{"compound": "rhombohedral AlGa3SbAs3", "space_group": "R3m", "method": "optB88-vdW", "remark": "doubtful: it includes the strain energy of another functional's geometry", "energy of mixing from Al4SbAs3 and Ga4SbAs3 in the P-43m structure [meV/atom]": 3.028}
{"compound": "orthorhombic Al2Ga2SbAs3", "space_group": "Cmm2", "method": "optB88-vdW", "remark": "doubtful: it includes the strain energy of another functional's geometry", "energy of mixing from Al4SbAs3 and Ga4SbAs3 in the P-43m structure [meV/atom]": 3.674}